NpBi2TlO8 (space group C2/m) was studied in HSE06 hybrid DFT, where its computed least direct gap equals 1.58 eV, its computed band gap with spin-orbit coupling equals 1.17 eV and its computed least direct gap with spin-orbit coupling equals 1.37 eV.
Within HSE06 hybrid DFT, RhIn3Na3O8 (space group R-3m) is found to have a computed least direct gap of 1.68 eV.
IrAsP (space group P21) was studied in HSE06 hybrid DFT, where its computed least direct gap equals 1.90 eV, its computed band gap with spin-orbit coupling equals 1.19 eV and its computed least direct gap with spin-orbit coupling equals 1.88 eV.
VAmSi2O7 (space group C2) was studied in r2SCAN+U, where its computed least direct gap equals 0.58 eV and its computed band gap with spin-orbit coupling equals 0.35 eV.
Na2Ba4W2O11 (space group Amm2) was studied in HSE06 hybrid DFT, where its computed least direct gap equals 4.88 eV, its computed band gap with spin-orbit coupling equals 4.81 eV and its computed least direct gap with spin-orbit coupling equals 4.85 eV.
Within HSE06 hybrid DFT, KNH2SO3 (space group Pbcm) is found to have a computed least direct gap of 7.31 eV and a computed band gap with spin-orbit coupling of 7.15 eV.
OsNpNaO6 (space group P-31c) was studied in r2SCAN meta-GGA, where its computed least direct gap equals 0.93 eV and its computed band gap with spin-orbit coupling equals 0.68 eV.
ZrFeF6 (space group P-1) was studied in HSE06 hybrid DFT, where its computed least direct gap equals 3.94 eV.
Within HSE06 hybrid DFT, Rb3H3P2O8 (space group C2/m) is found to have a computed least direct gap of 6.97 eV and a computed band gap with spin-orbit coupling of 6.92 eV.
MnMgTl2O6 (space group R3) was studied in HSE06 hybrid DFT, where its computed least direct gap equals 2.43 eV and its computed band gap with spin-orbit coupling equals 2.42 eV.
Within HSE06 hybrid DFT, C19H13N3 (space group P-1) is found to have a computed least direct gap of 3.68 eV and a computed band gap with spin-orbit coupling of 3.63 eV.
Within HSE06 hybrid DFT, CuMg2Co3O8 (space group R3m) is found to have a computed least direct gap of 1.38 eV.